Calculated properties

r2SCAN+rVV10 run on monoclinic InTeSe3 (P2_1/m, No. 11) finished: states at the Fermi level per eV per atom of its element (In 5s) = 0.001, states at the Fermi level per eV per atom of its element (In 5p) = 0.010, states at the Fermi level per eV per atom of its element (Te 5s) = 0.001, states at the Fermi level per eV per atom of its element (Te 5p) = 0.24, states at the Fermi level per eV per atom of its element (Se 4p) = 0.082